amorphous oxide with a metal composition of In:Ga:Zn = 4:1:1, O atom (bonded to 2 In, 1 Ga and 1 Zn; 2.79 Å from the defect) at an O vacancy (charge 0; the missing O was bonded to 3 In and 1 Ga; nearest metals Ga at 1.5 Å, In at 1.8 Å, In at 2.3 Å, In at 2.8 Å and In at 3.8 Å)
functional: r2SCAN
remark: not checked against measurements; a learned potential made the glass; with the core hole its sign may differ
initial-state O 1s binding-energy shift (relative to its element's mean in the defect-free film): 0.18 eV
initial-state O 1s binding-energy shift (relative to the same atom without the defect): 0.01 eV